| crystal | symmetry | system | functional | remark | result |
|---|---|---|---|---|---|
| gaseous TaCl3 | - | name: tantalum trichloride | ωB97M-V//ωB97X-D3(BJ) | not checked against measurements; a ground state's spin is unsure | anion vertical detachment energy 1.76 eV |
| zinc blende BN | - | C substituting for B, charge-neutral, 1 unpaired spin | HSE06 (partly with r2SCAN force constants) + T-matrix and Boltzmann transport | the same calculation in r2SCAN missed its lab check; leaves out scattering by the defect's spin or reorientation | lattice thermal conductivity at 300 K (1e17 defects/cm³) 904 W/(m K); lattice thermal conductivity at 300 K (1e18 defects/cm³) 900 W/(m K); lattice thermal conductivity at 300 K (1e19 defects/cm³) 859 W/(m K); lattice thermal conductivity at 300 K (1e20 defects/cm³) 640 W/(m K); lattice thermal conductivity at 300 K (1e21 defects/cm³) 310 W/(m K) |
| 4H-SiC | - | Ti interstitial, 4H polytype, charge +2, spin 1, about C3v symmetry, nucleus: Si with 4 C at 1.84 to 1.97 Å and 1 Ti at 2.52 Å, 2.52 Å from the atom with the most spin, mean of 3 alike | DFT-HSE06 | - | net spin on the atom (in its Voronoi cell) 0.024 electrons; net s spin on the atom (in its PAW sphere) -0.002 electrons; net p spin on the atom (in its PAW sphere) -0.005 electrons; net d spin on the atom (in its PAW sphere) 0.013 electrons |
| ZnO (P63mc) with S on 2.78% of the O sites (1.2×10²¹ cm⁻³) | - | periodic array of neutral dopants, at the undoped r2SCAN lattice, no spin-orbit coupling | TASK on r2SCAN geometries | not checked against measurements | shift of the valence band edge on doping (aligned at the host's cores) 0.093 eV; spectral weight kept by the valence band edge 84 %; share of the valence band edge on S 6.9 %; shift of the conduction band edge on doping (aligned at the host's cores) 0.095 eV; spectral weight kept by the conduction band edge 97 %; share of the conduction band edge on S 1.3 % |
| wurtzite Al$_{0.67}$Sc$_{0.33}$N alloyed with Y at 12.5% of the cation sites | - | stress-free, Al$_{26}$Sc$_{16}$Y$_6$N$_{48}$ SQS supercell, one configuration, monodomain | DFT-PBEsol | the same calculation in r2SCAN+rVV10 missed its lab check | piezoelectric constant d33 45.2 pm/V; piezoelectric constant d31 -16.5 pm/V; piezoelectric constant d15 -2.5 pm/V; piezoelectric constant d33,f of a clamped film (along c) 18.82 pm/V |
| amorphous Al2O3 on amorphous InGaZnO4 | - | O vacancy (charge 0; 0.4 Å into the amorphous Al2O3 from the interface; nearest its centre are Al at 1.6 Å, In at 2.0 Å and O at 2.2 Å) in a stack | PBEsol on HSE06 geometries | atoms' shifts narrowly missed their lab check; one small model of the interface; includes a wider rearrangement of the stack | initial-state O 1s binding-energy shift caused by the defect (one atom 3.1 Å from the defect's centre, the higher in value of 2 sorts there) -0.19 eV; initial-state O 1s binding-energy shift caused by the defect (one atom 3.5 Å from the defect's centre) -0.55 eV; initial-state Al 2p binding-energy shift caused by the defect (one atom 3.5 Å from the defect's centre) -0.09 eV; initial-state Zn 2p binding-energy shift caused by the defect (one atom 3.6 Å from the defect's centre) -0.01 eV; initial-state Al 2p binding-energy shift caused by the defect (one atom 3.8 Å from the defect's centre) -0.10 eV |
| amorphous oxide of In and Zn in the atomic ratio 1:5 | - | O atom (bonded to 2 In and 2 Zn; 3.14 Å from the defect) at interstitial H (charge -1; as a hydroxyl; nearest metals Zn at 2.4 Å, Zn at 2.5 Å, In at 2.6 Å, Zn at 2.7 Å and In at 2.9 Å) | DFT-r2SCAN | such values missed their lab check; a learned potential made the glass; it may ionize in a larger cell; metals trap two of the electrons, and in HSE06 such forms are almost never as stable as charge +1 | quadrupole coupling C_Q of ¹⁷O -2.35 MHz; field-gradient asymmetry η 0.67 |
| H interstitial in 1:3:2 (In:Ga:Zn) amorphous In-Ga-Zn oxide | - | - | DFT-r2SCAN | a learned potential made the glass; not checked against measurements; the RPA puts such levels lower in energy | standard deviation over samples of the transition level (+1/-1, between each charge's most stable site, counting only the hydride at -1) 0.14 eV |
| Σ11 (110) twist grain boundary in bcc Ta | - | - | RPBE | not checked against measurements; the work of separation may be too high | work of separation 3.81 J/m² |
| rutile cell of 8 TiO$_2$ formula units with 2 Ti replaced with Al and 1 O atom removed | - | most stable configuration found, (110)-oriented film at 50% of the strain needed to lattice-match MoO$_2$, Cm symmetry, axes of the ideal rutile cell (a ≤ b) | DFT-PBEsol | not checked against measurements; undoped rutile TiO2 comes out much too soft; includes local shifts around the defects | mean polar displacement of Ti along a 0.033 Å; mean polar displacement of Ti along b 0.033 Å; mean polar displacement of Ti along c 0.039 Å |
| amorphous oxide of Ga and Zn in the atomic ratio 5:1 | - | O atom (bonded to 2 Ga and 1 Zn; 2.06 Å from the defect) at an O vacancy holding two H (charge +2; as one H on metal and a hydroxyl; the missing O was bonded to 3 Ga; nearest metals Ga at 1.8 Å, Ga at 1.9 Å, Ga at 2.2 Å, Ga at 3.4 Å and Ga at 3.7 Å) | DFT-r2SCAN | not checked against measurements; a learned potential made the glass; without the cell's charged background, about 0.2 eV higher per unit of positive charge; with the core hole its sign may differ | initial-state O 1s binding-energy shift (relative to its element's mean in the defect-free film) 1.00 eV; initial-state O 1s binding-energy shift (relative to the same atom without the defect) 0.65 eV |
| isolated Mo adatom at the A-type step (square microfacet) of Ir(111) | - | - | transition-state theory on RPBE with r2SCAN+rVV10's prefactor | the same calculation in r2SCAN+rVV10 missed its lab check on barriers | rate per path of hopping on the terrace (25 °C) 1000 s⁻¹; rate per path of hopping on the terrace (100 °C) 84000 s⁻¹; rate per path of hopping on the terrace (250 °C) 1.3e+07 s⁻¹; rate per path of hopping on the terrace (400 °C) 2.2e+08 s⁻¹ |
| gas-phase dissociative ionization e⁻ + AlMe2(OPh) → AlMe2 + OPh⁺ + 2 e⁻ | - | - | r2SCAN-D4//ωB97X-D3(BJ) | not checked against measurements | thermochemical threshold energy at 0 K 12.89 eV |
| cyclo[CH(SiH$_2$)CHCHCHCH]* → Cp(ads) + SiH$_2$* on the Si-terminated (10-12) surface of NbSi$_2$ | - | - | r2SCAN+rVV10//rev-vdW-DF2 | not checked against measurements | reaction energy (each species adsorbed separately) 0.27 eV |
| AlHMe2 adsorbed on Ru(0001), with a quarter layer of O in hcp hollows (2×2) | - | molecular adsorbate, areal density 0.99 nm⁻² | rev-vdW-DF2 | not checked against measurements; partly dissociated, with a bond stretched by over 18%; counts from the monomer, though the vapour can be largely dimers; at best metastable, as a reacted form is lower in r2SCAN+rVV10 | adsorption energy (negative if bound) -2.53 eV |
| clean (111) surface of copper | - | reaction Ru(EtCp)(dmpd) → Ru(dmpd)* + EtCp* (Ru(EtCp)(dmpd) = (2,4-dimethylpentadienyl)(ethylcyclopentadienyl)ruthenium), 0.88 nm² periodic slab, gas held at 10 Pa | transition-state theory on r2SCAN+rVV10 | this method missed its lab check on sticking probabilities; crowded by its periodic images; the saddle covers only part of the step; with estimated vibrations | log10 of the prefactor of the reaction from the adsorbed state in s⁻¹ (250 °C) 12.1; log10 of the rate constant of the reaction from the adsorbed state in s⁻¹ (250 °C) 1.3 |
| clean Si(001)-(2×1) under −3.0% biaxial strain | - | reaction Ga (adatom) + Si (top layer) → Ga (top layer) + Si (adatom) (an adatom's exchange into the top layer), 2.22 nm² slab cell | transition-state theory on HSE06-D3(BJ)//r2SCAN+rVV10 | not checked against measurements; a bare dimer is flat rather than buckled in some state; a structure isn't fully relaxed | log10 of the rate constant of crossing the barrier in s⁻¹ (400 °C) 3.7; log10 of the rate constant of crossing the barrier in s⁻¹ (600 °C) 5.8; log10 of the rate constant of crossing the barrier in s⁻¹ (800 °C) 7.2; log10 of the rate constant of crossing the barrier in s⁻¹ (1000 °C) 8.1 |
| near-interface N_O with added F in a-SiO$_2$/a-InGaZnO$_4$ (model 2) | - | at a depth of 6.4 Å in amorphous InGaZnO$_4$ from interface 1 | DFT-HSE06 | one site in one model; a metastable level; includes a wider rearrangement of the stack; this method missed its lab check | transition level above valence band of amorphous InGaZnO4 (+2/+1) 1.18 eV |
| thermal RhAl ALD (starting surface: Al/Rh-terminated RhAl(110), precursor order: Rh(CH$_2$CHCH$_2$)(CO)$_2$, AlH$_3$(N(CH$_3$)$_3$)) | - | doses: 10 Pa for 2 s then 100 Pa for 10 s, with 5 s purges | a mean-field microkinetic model on r2SCAN+rVV10//rev-vdW-DF2 (worse than guessing on published processes) | this model missed its lab check; the model has no sink for the precursor's carbon, so any that stays limits growth; the cycles deposit an excess of the co-reactant's metal, off the film's composition, with solid C favoured; the co-reactant alone keeps depositing its own metal | net Al growth per cycle (200 °C) 53 atoms/nm²; net Rh growth per cycle (200 °C) 0.34 atoms/nm² |
| the reaction CH3C(CH2)OH* → CH3C(CH)OH* + H* on Ru/Si-terminated CsCl-type RuSi(110) | - | - | r2SCAN+rVV10//rev-vdW-DF2 | not checked against measurements | reaction energy (each species adsorbed separately) 0.30 eV |
| InPd$_2$La | P6$_3$/mmc, hexagonal | cell and coordinates from the r²SCAN meta-GGA | LAK | - | product ρλ of resistivity and mean free path (constant mean free path, along a) 11.5 ×10⁻¹⁶ Ω m²; product ρλ of resistivity and mean free path (constant mean free path, along c) 23.1 ×10⁻¹⁶ Ω m²; product ρλ of resistivity and mean free path (constant mean free path, from the conductivity's mean over directions) 13.8 ×10⁻¹⁶ Ω m² |
| amorphous In-Ga-Zn-O (In:Ga:Zn = 2:1:1) | - | Zn atom (neighbours O at 1.89, 1.91 and 2.06 Å; H at 1.66 Å; nearest metal In at 2.88 Å; 1.66 Å from the defect) at an O vacancy holding one H (charge -1; as H on metal; the missing O was bonded to 3 In and 1 Zn; nearest metals Ga at 1.6 Å, In at 1.7 Å, In at 2.4 Å, Zn at 3.0 Å and In at 3.6 Å) | HSE06 ΔSCF on r2SCAN geometries | not checked against measurements; a learned potential made the glass; metals trap two of the electrons, and in HSE06 such forms are almost never as stable as charge +1; without the cell's charged background, about 0.2 eV higher per unit of positive charge | core-level Zn 2p binding-energy shift (relative to its element's mean in the defect-free film) 0.10 eV |
| gas-phase reaction Rh(iPr-amd)(CO)2 + NH3 → Rh(NH2)(CO)2 + HiPr-amd | - | iPr-amd: N,N'-diisopropylacetamidinato | CCSD(T)//PBE0-D3(BJ) | not checked against measurements | reaction enthalpy at 298 K 152.9 kJ/mol |
| reaction H$_2$* + O* → OH* + H* on Mo(110) precovered with 10.7 O per nm² | - | simulation cell of 1.12 nm² in the surface plane | r2SCAN+rVV10//rev-vdW-DF2 | not checked against measurements; the layer rearranges into a lower form than its reference; the layer has a lower arrangement that the search missed | reaction energy (each species adsorbed separately) -0.23 eV |
| InGaZnO$_4$ quenched into the amorphous state at 3 K ps⁻¹ | - | Ga atom (bonded to 4 O; 2.65 Å from the defect) at interstitial H (charge -1; as H on metal; nearest metals Ga at 1.7 Å, Zn at 1.9 Å, Ga at 2.4 Å, Ga at 2.6 Å and Ga at 3.2 Å) | DFT-r2SCAN | such values missed their lab check; a learned potential made the glass; usually not the lowest form at this charge | quadrupole coupling C_Q of ⁷¹Ga 18.3 MHz; field-gradient asymmetry η 0.60 |
| an O vacancy in a stack of amorphous SiO2 between W(110) electrodes with 1.8 more O per nm² | - | 9.8 Å from the electrode's outer plane at interface 2, in the amorphous SiO2, at a site bonded to 2 Si, 8.8×10¹³ per cm² | LAK | one site in one model; not checked against measurements | formation energy at the electrode's Fermi level (against O2 molecules) 5.32 eV; scavenging energy to move this site's O into the electrode (negative if favourable) (between the electrode's inner atoms) 6.03 eV; energy to move this site's O to the nearer interface (negative if favourable) 1.27 eV |
| gaseous AlCl(NH2)2⁻ | - | doublet, anion of: diamidochloroaluminium | ωB97X-D3(BJ) | the ion is at best metastable | Hirshfeld charge on the Al atom 0.09 e; Hirshfeld charge on the Cl atom -0.41 e; Hirshfeld charge on each amido ligand -0.34 e; Hirshfeld spin population on the Al atom 0.77; Hirshfeld spin population on the Cl atom 0.07; Hirshfeld spin population on each amido ligand 0.08 |
| fourth transition state in the aqueous cleavage of the Si-Ge bond of SiH(GeH3)F-GeH3 (a cluster model of SiGe) by F⁻ | - | 3 further explicit waters, etchant at 1 mol/L, associative path; at this point: H transfer | ωB97M-V/SMD//B3LYP-D4 | - | intrinsic atomic orbital charge on the central Si 1.33 e; intrinsic atomic orbital charge on the leaving Ge -0.15 e |
| amorphous phase of Ta$_2$O$_5$ | - | one He atom, deepest energy well in a single cell, centered 2.41 Å from the closest atom of the undisturbed matrix, with a closest contact of 2.46 Å between He and O | PBE0-D3(BJ) on r2SCAN+rVV10 geometries | not checked against measurements; a learned potential made the glass | solution energy (from the free gas, negative if bound) 0.04 eV |
| amorphous oxide of In and Zn in the atomic ratio 2:1 | - | In atom (bonded to 6 O; 3.86 Å from the defect) at interstitial H (charge +1; as a hydroxyl; nearest metals Zn at 2.3 Å, In at 2.6 Å, In at 2.6 Å, Zn at 2.6 Å and In at 2.9 Å) | HSE06 on r2SCAN geometries | such values missed their lab check, which had only other elements; a learned potential made the glass | quadrupole coupling C_Q of ¹¹⁵In -198 MHz |
| polar orthorhombic Hf$_{0.5}$Zr$_{0.5}$O$_2$ (space group 29) with cation-site Er at 6.25% and compensating O vacancies on 1.56% of the O sublattice | - | (001) film, -2% biaxial strain, one Hf$_{15}$Zr$_{15}$Er$_2$O$_{63}$ SQS | HSE06 on r2SCAN+rVV10 geometries | not checked against measurements; 4f levels left out | theoretical band gap (counting any defect levels) 4.9 eV |
| gaseous Zr(vinyl)4 | - | name: tetravinylzirconium | B2GP-PLYP-D3(BJ)//ωB97X-D3(BJ) | not checked against measurements | vertical ionization energy 8.78 eV; adiabatic ionization energy (the cation is rearranged) 5.21 eV; adiabatic electron affinity 0.50 eV; anion vertical detachment energy 0.85 eV |